formula  symmetry  case  functional  remark  Fermi contact term for ⁶⁹Ga [MHz]  Ga-69 dipolar hyperfine constant A_dip (A∥ = A_iso + 2A_dip) [MHz]
wurtzite GaN  P63mc  Be on Ga's site next to Fe on Ga's site, charge -1, spin 5/2, about C1 symmetry, nucleus: Ga with 4 N at 1.93 to 1.97 Å, 3.12 Å from the atom with the most spin, mean of 2 alike  PBEsol on HSE06 geometries  the isotropic part lacks core polarization  14.2  1.38
β-gallium oxide  -  vacancy–In complex (Va(Ga)–In(Ga)), charge -1, spin 1, on the Ga site with 4 O at a mean 1.84 Å and the Ga site with 6 O at a mean 2.00 Å, about Cs symmetry, nucleus: Ga with 6 O at 1.91 to 2.09 Å, 1.98 Å from the atom with the most spin, mean of 2 alike  PBEsol on HSE06 geometries  the isotropic part lacks core polarization  -45.9  -0.20
zinc blende gallium arsenide  F-43m  Si–O complex (Si(Ga)–O(As)), charge -1, spin 1/2, about Cs symmetry, nucleus: Ga with 3 As at 2.53 to 2.69 Å and 1 Ga at 2.84 Å, with the most spin, mean of 2 alike  HSE06  this charge is never the stable one; the isotropic part lacks core polarization  2601  17.1
zinc-blende GaP  F-43m  Si on Ga's site next to interstitial H, charge +1, spin 1/2, about C3v symmetry, nucleus: Ga with 4 P at 2.34 to 2.35 Å, 2.34 Å from the atom with the most spin, mean of 3 alike  DD-PBE0 on HSE06 geometries  this charge is never the stable one; the isotropic part lacks core polarization  -26.3  -1.23
IGZO  P2/m  Li–Ga complex (Li(Zn)–Ga(Zn)), Ga and Zn ordered in rows, charge +1, spin 1/2, about C1 symmetry, nucleus: Ga with 5 O at 1.87 to 2.15 Å, part of the defect, 4.14 Å from the atom with the most spin  PBEsol on HSE06 geometries  the isotropic part lacks core polarization  -3.04  0.20